First-principles data

RPBE predicts that W diffusion along the Σ7 (21-30)[0001] symmetric tilt grain boundary in hcp Ru (remark: the same calculation in r2SCAN missed its lab check; may depend on the cell's width) has a migration energy of the W interstitial or interstitialcy along [4$\bar{5}$10] of 3.80 eV.